Calculated properties

Crystal & Space group & System & Functional & Remark & Result \\
\hline
alpha-quartz silica & - & nearest-neighbor B$_{\mathrm{Si}}$–Mg$_{\mathrm{Si}}$ pair, most favourable atomic arrangement for each defect charge & DFT-HSE06 & not checked against measurements & change in formation energy at a hydrostatic volume change of -1.5% (charge -1, Fermi level at the valence band top) 55 meV; change in formation energy at a hydrostatic volume change of +1.5% (charge -1, Fermi level at the valence band top) -54 meV; change in formation energy at -2% biaxial strain in the (001) plane (charge -1, Fermi level at the valence band top) 122 meV; change in formation energy at +2% biaxial strain in the (001) plane (charge -1, Fermi level at the valence band top) -143 meV; change in formation energy at -1% strain under uniaxial stress along [100] in the most favourable orientation (charge -1, Fermi level at the valence band top) -8 meV; change in formation energy at +1% strain under uniaxial stress along [100] in the most favourable orientation (charge -1, Fermi level at the valence band top) -100 meV \\
second intermediate in the aqueous cleavage of the Si-F bond of Si(OH)3-F by water & - & 2 further explicit waters, in pure water, associative path; at this point: adduct & ωB97M-V/SMD//B3LYP-D4 & - & Si-F Wiberg bond order (bond to the leaving group) 0.47; intrinsic atomic orbital charge on the central Si 1.92 e; intrinsic atomic orbital charge on the leaving F -0.67 e \\
OH-terminated m-HfO$_2$(-111) (terminal OH: 2.3 nm⁻², bridging OH: 2.3 nm⁻²) & - & surface Hf atom (bonded to 6 O, and to N of the adsorbate; 1.5 Å below the adsorbate-free surface's top heavy atom; one of 2 alike) beside intact adsorbed W(NtBu)2(NMe2)2, at a coverage of 0.57/nm² & PBEsol ΔSCF on r²SCAN+rVV10 geometries & its lab check passed, but had no case like this; at best metastable, as a reacted form is lower; less sure for a transition metal in a compound & core-level Hf 4f7/2 binding-energy shift (relative to the substrate's own line) -0.07 eV \\
SiO$_2$ on InGaZnO$_4$ (both amorphous) & - & O atom (bonded to 1 H at 0.98 Å, 2 Zn at 2.04 to 2.06 Å and 1 In at 2.22 Å; bonded to the added H; 5.1 Å into the amorphous InGaZnO4 from the other interface) at an O vacancy with added 2 H (charge +4; 6.0 Å into the amorphous InGaZnO4 from the interface) in a stack & HSE06 ΔSCF & atoms' shifts narrowly missed their lab check; one small model of the interface; includes a wider rearrangement of the stack; an unsure alignment; the passivant doesn't stay bonded at the defect & core-level O 1s binding-energy shift (relative to the mean line inside the amorphous InGaZnO4 without the defect) 1.78 eV \\
gaseous NiMe2(tmeda) & - & name: dimethyl(tetramethylethylenediamine)nickel & ωB97M-V//ωB97X-D3(BJ) & - & ground-state spin multiplicity 1 \\
elementary step H$_2$O(ads) + Br(ads) → HBr(ads) + OH(ads) on the Si-terminated (110) surface of Mo$_5$Si$_3$ & - & - & rev-vdW-DF2 & this method missed its lab check; the path's real top is probably higher; only an estimate, as no saddle converged & activation barrier from the separately adsorbed reactants 0.99 eV \\
SiH$_2$I$_2$ adsorbed on the clean Ta(110) surface & - & coverage 0.81 per nm², reacted: split into SiH (on Ta), H (on Ta) and 2 × I (on Ta), 1 Si-H and 2 I-Si bonds opened & vdW-DF2 & the same calculation in r2SCAN+rVV10 missed its lab check & reactive adsorption energy from the gas (negative if exothermic) -5.10 eV \\
aqueous cleavage of the Si-O bond of Si(CH3)2-O in the ring Si(CH3)2O(SiH2O) (a cluster model of a low-k organosilicate) by acid hydrolysis with H3O⁺ & - & with 3 extra explicit water molecules and 1 M etchant, via an associative route & DLPNO-CCSD(T)/CBS//B3LYP-D4 plus ωB97M-V/SMD solvation & this method missed its lab check; probably too high, as the hydronium must stay beside the bond & Gibbs energy of the reactant complex relative to the separated reactants (25 °C) 39.4 kJ/mol; Gibbs energy of the first transition state relative to the separated reactants (Si-O forms, 25 °C) 50.7 kJ/mol; Gibbs energy of the intermediate relative to the separated reactants (adduct, 25 °C) 50.6 kJ/mol; Gibbs energy of the second transition state relative to the separated reactants (Si-O breaks and H transfer, 25 °C) 53.5 kJ/mol; Gibbs energy of the product complex relative to the separated reactants (25 °C) -54.3 kJ/mol \\
amorphous 1:1:4 indium-gallium-zinc oxide & - & In atom (bonded to 5 O; to 6 O without the defect; 2.44 Å from the defect) at an O vacancy holding one H (charge +1; as H on metal; the missing O was bonded to 1 In and 3 Zn; nearest metals Zn at 1.8 Å, Zn at 1.8 Å, Zn at 2.0 Å, In at 2.4 Å and Ga at 3.6 Å) & DFT-r2SCAN & such values missed their lab check, which had only other elements; a learned potential made the glass & quadrupole coupling C_Q of ¹¹⁵In -218 MHz; field-gradient asymmetry η 0.82 \\
C & Fd-3m & O on C's site next to O on C's site, charge +1, Cs symmetry, atom: the defect's O with the shorter distance to its nearest C, with 2 C as neighbours & DFT-r2SCAN & - & single-atom (Einstein) wavenumber (stiffest axis, with all other atoms held) 847 cm-1; single-atom (Einstein) wavenumber (middle axis, with all other atoms held) 770 cm-1; single-atom (Einstein) wavenumber (softest axis, with all other atoms held) 532 cm-1; single-atom (Einstein) wavenumber (stiffest axis, with all other atoms held, 96-site cell, one k-point) 848 cm-1 \\
13.1 F atoms nm⁻² on initially bare Si$_{0.5}$Ge$_{0.5}$(100) with p(2×2) buckled dimers & - & removal of one surface atom as SiF3(g), lateral cell area of 1.23 nm² & RPBE//r²SCAN+rVV10 & not checked against measurements; a rebuilt layer, which a real surface needn't reach; an upper bound; one random arrangement of the alloy & removal energy (at the easiest site found, with any ligands taken from the surface) 2.36 eV \\
zinc-blende ZnS(110), with one H2S for each top Zn, a third of them split into SH and H & - & band of the antisymmetric S-H stretch of hydrogen-bonded SH2 bonded to Zn (one mode per cell) at the reacting site after the step S-H* + MoO2Cl2 → S-MoO2Cl* + HCl, 1.2 nm² cell & DFT-PBEsol & not checked against measurements; the product may have lower forms & infrared intensity (per cell, field normal to the surface) 33 km/mol \\
shorted KNbO$_3$-based FeCAP (P4mm phase, (001) orientation) with Pt(001) electrodes & - & 16 cation layers, NbO$_2$-terminated bottom and KO-terminated top, fcc Pt strained to match the film, abrupt interfaces, single domain, polarization up after spontaneous reversal from down & r²SCAN+rVV10 & not checked against measurements; a band edge is near the Fermi level in r2SCAN+rVV10, so carriers may spill into the film & out-of-plane zero-field polarization of the structure in the film's middle 37.9 μC/cm²; electric displacement field in the film's middle 38.0 μC/cm² \\
cyclo[C(O)CCH$_2$CHCCCH$_2$CH$_2$]* → cyclo[CCCH$_2$CH$_2$CCCH$_2$CH]* + O* on Ir(100) & - & - & optB88-vdW//rev-vdW-DF2 & the same calculation in rev-vdW-DF2 missed its lab check & activation barrier from the adsorbed reactant 1.36 eV \\
ordered Hf$_{0.5}$Zr$_{0.5}$O$_2$ & Pc & nearest-neighbor Ta$_{\mathrm{Hf}}$–Y$_{\mathrm{Hf}}$ pair, polar orthorhombic phase, Hf and Zr in alternate (001) planes, charge +1, spin 1/2, about C1 symmetry, nucleus: O with 2 Hf at 2.06 to 2.11 Å and 1 Zr at 2.18 Å, 2.71 Å from the atom with the most spin & DD-PBE0 on HSE06 geometries & a lower, rearranged state exists & isotropic ¹⁷O hyperfine coupling a -6.08 MHz; axial ¹⁷O hyperfine coupling b (A∥ = a + 2b) -7.85 MHz; quadrupole coupling eQVzz/h of ¹⁷O 0.86 MHz; net spin on the atom (in its Voronoi cell) 0.045 electrons \\
reaction Ti(N(CH3)2)2Cl2* → Ti(N(CH3)2)2Cl* + Cl* on Si/Ti-terminated Ti5Si3(0001) & - & - & RPBE//rev-vdW-DF2 & this method puts whole depositions too far uphill; the program warned about an electronic state & reaction energy (each species adsorbed separately) -1.27 eV \\
bare β-Ga$_2$O$_3$(010) & - & ordered monolayer of the phosphonic acid C4H11O3P (R-PO(OH)2 → RPO3H* + H*, R = butyl, H* on a surface anion), molecular coverage 4.37 nm⁻², 3 per periodic cell & r²SCAN+rVV10 on rev-vdW-DF2 geometries & this kind of calculation missed its lab check; such changes were mostly too negative; protons moved, so the layer isn't quite the equation's product & change in work function on coating (the step in the vacuum level, with no band bending) -1.14 eV \\
wurtzite AlN & P63mc & Ga on Al's site next to a vacancy of Al, net spin 1 μB at charge -2 and 0 μB at charge -3, in a metastable form at charge -2 & DD-r²SCAN & such values missed their lab check & relaxation energy (charge -2, from the geometry of charge -3) 0.80 eV; Huang Rhys factor (charge -2, from the geometry of charge -3) 15; effective phonon energy (charge -2, along the -2/-3 configuration coordinate) 44 meV; relaxation energy (charge -3, from the geometry of charge -2) 0.86 eV; Huang Rhys factor (charge -3, from the geometry of charge -2) 16; effective phonon energy (charge -3, along the -2/-3 configuration coordinate) 46 meV \\
gaseous GePhCl3 & - & name: trichloro(phenyl)germane & G0W0@ωB97X-D3(BJ)//ωB97X-D3(BJ) & - & binding energy of occupied level 13 (counted from the highest, with levels of like energy grouped) 16.0 eV; binding energy of occupied level 14 (counted from the highest, with levels of like energy grouped) 17.3 eV; binding energy of occupied level 15 (counted from the highest, with levels of like energy grouped) 18.3 eV \\
gaseous MoCl5(thf)⁺ & - & singlet, cation of: pentachloro(tetrahydrofuran)molybdenum & ωB97X-D3(BJ) & - & shortest Mo-Cl distance (center to ligand) 2.168 Å; longest Mo-Cl distance (center to ligand) 2.239 Å; Mo-O distance 2.179 Å; smallest Cl-Mo-Cl angle 89 degrees; largest Cl-Mo-Cl angle 167 degrees; smallest Cl-Mo-O angle 84 degrees \\
HF/m-WO$_3$(001) at a coverage of 0.9 HF per nm², starting from the clean surface & - & lateral cell area of 1.08 nm² & RPBE//r²SCAN+rVV10 & - & shift of the vacuum level from the unmodified surface (against the potential deep in the slab) 0.00 eV \\
4H-silicon carbide & P6$_3$mc & nearest-neighbor Mg$_{\mathrm{Si}}$–C$_{\mathrm{i}}$ pair, Si(k) site, total magnetization 0 μ_B (q = 0) and 1 μ_B (q = -1) & DFT-r2SCAN & - & mass-weighted displacement ΔQ between the charge states (0/-1) 2.47 amu^½ Å; largest displacement of an atom between the charge states (0/-1) 0.52 Å \\
Cl transfer to the surface (SiH$_3$Cl* → SiH$_3$* + Cl*) on the Si-terminated NbSi$_2$(10-12) slab with a preadsorbed I layer of 5.2 atoms nm⁻² & - & simulation cell of 1.53 nm² in the surface plane & rev-vdW-DF2 & this method missed its lab check on clean surfaces' barriers; the saddle has no imaginary mode on a rigid slab; the surface itself rearranges; the layer rearranges into a higher form than its reference, and a lower one may exist; it binds differently on the clean surface & energy of the transition state less that on the clean surface, both relative to the gas 0.62 eV \\
gallium zinc oxide (amorphous, 2 Ga per 1 Zn) & - & O atom (bonded to 2 Ga and 1 Zn; 2.50 Å from the defect) at interstitial H (charge -1; as H on metal; nearest metals Zn at 1.6 Å, Ga at 1.8 Å, Ga at 2.9 Å, Zn at 3.1 Å and Zn at 3.2 Å) & LAK on r²SCAN geometries & such values missed their lab check; a learned potential made the glass; usually not the lowest form at this charge & quadrupole coupling C_Q of ¹⁷O 5.38 MHz \\
Ta2Si & I4/mcm & free-standing 1.17 nm thick (101) film, 18 atomic layers, both faces Ta-terminated and cut 0.34 Å above the next Si layer, 300 K, current along [010] & DFT-r2SCAN & not checked against measurements & ballistic conductance per width 4.64 G₀/nm; ballistic conductance per cross-sectional area 0.307 ×10¹⁵ S/m²; ratio to the bulk's ballistic conductance per area 0.745; ratio to the bulk's conductivity (at the same constant relaxation time) 0.352 \\
zinc blende gallium arsenide & - & nearest-neighbor Ga$_{\mathrm{As}}$–N$_{\mathrm{As}}$ pair, charge 0, spin 1, about Cs symmetry, nucleus: Ga with 3 As at 2.46 to 2.47 Å and 1 Ga at 2.48 Å, 2.48 Å from the atom with the most spin & r²SCAN on HSE06 geometries & the ground state is unsure; the isotropic part lacks core polarization; in a test radical the isotropic part was over 25% off the all-electron value & isotropic ⁶⁹Ga hyperfine coupling a 86.5 MHz; axial ⁶⁹Ga hyperfine coupling b (A∥ = a + 2b) 10.9 MHz \\
Ti(0001) with 3.4 Cl per nm² on its terrace & - & etch step *TiCl2 + *Cl → TiCl3(g) (the Ti is an adatom, and takes Cl from the terrace), 1.19 nm² cell & RPBE//r²SCAN+rVV10 & not checked against measurements; its electronic state is in doubt; r2SCAN+rVV10's magnetism here may be an artefact & activation barrier (from an intermediate) 0.54 eV; reverse barrier (from an intermediate) 0.18 eV \\
amorphous SiOCN with 11% H (modelled as Si40O40N18C10H14) & - & reaction Si-C + HCl → Si-Cl + H-C of one molecule with one Si-C bond, at one 2.03 Å bond picked for a low transition state, with the attacked Si bonded to 1 O, 1 N and 2 C, and the leaving C to 4 Si at angles of 99°, 115° and 116° to the bond & r²SCAN on r²SCAN+rVV10 geometries & not checked against measurements; the glass is a bond-switching model & energy of the molecule beside the bond before it reacts (relative to the free gas and the empty glass) -0.29 eV \\
otherwise Cl-covered Si(001)-2×1 & - & reaction Ga(CH3)3(g) → Ga(CH3)2* + CH3* (dissociative adsorption) at the two atoms of one dimer (bare Si and bare Si), 2.36 nm² cell & HSE06-D3(BJ)//r²SCAN+rVV10 & not checked against measurements & adsorption energy before reaction (negative if bound) -1.34 eV; reaction energy (from the separated reactants to the product) -3.23 eV \\
amorphous 5:1:6 indium-gallium-zinc oxide & - & O atom (bonded to 4 Zn; 3.87 Å from the defect) at interstitial H (charge -1; as H on metal; nearest metals Zn at 1.6 Å, Zn at 1.7 Å, In at 3.1 Å, In at 3.4 Å and Zn at 3.4 Å) & DFT-r2SCAN & not checked against measurements; a learned potential made the glass; usually not the lowest form at this charge; includes a lasting rearrangement of the glass; without the cell's charged background, about 0.2 eV higher per unit of positive charge; with the core hole its sign may differ & initial-state O 1s binding-energy shift (relative to its element's mean in the defect-free film) -0.41 eV; initial-state O 1s binding-energy shift (relative to the same atom without the defect) -0.03 eV \\
indium gallium oxide (amorphous, 3 In per 1 Ga) & - & In atom (neighbours O at 2.07, 2.09, 2.11, 2.13 and 2.36 Å; nearest metal In at 3.26 Å; 1.96 Å from the defect) at an O vacancy with one H 3.2 Å away (charge 0; as H on metal; the missing O was bonded to 4 In; the metals nearest to the vacant site are In at 1.9 Å, In at 2.0 Å, In at 2.4 Å, In at 3.8 Å and In at 3.8 Å) & HSE06 on r²SCAN geometries & not checked against measurements; a learned potential made the glass; it may ionize in a larger cell; this method's Ga and In couplings were 30 to 70% too small in two measured radicals; the isotropic part lacks core polarization; this form is never the stable one in HSE06 & isotropic ¹¹⁵In hyperfine coupling 487 MHz; principal ¹¹⁵In hyperfine value (smallest in size) 466 MHz; principal ¹¹⁵In hyperfine value (middle in size) 470 MHz; principal ¹¹⁵In hyperfine value (largest in size) 526 MHz \\
slab of Ge(110) whose top-layer atoms are each capped with one H & - & etch step (*Ge)(*GeH)2Ge• + NF3(g) → (*Ge)(*GeH)2GeF + NF2(g) (the dangling bond taking F from NF3), periodic slab with a lateral area of 1.36 nm² & r²SCAN+rVV10 & - & change in the cell's outward dipole (at the transition state, from the surface before the step) -0.02 e Å; Hirshfeld charge of the reacting Ge atom (at the transition state) 0.04 e; Hirshfeld charge of the reacting N atom (at the transition state) 0.21 e; Hirshfeld charge of the reacting F atom (at the transition state) -0.13 e; change in the cell's outward dipole (after the step, with any gaseous product gone, from the surface before the step) -0.14 e Å \\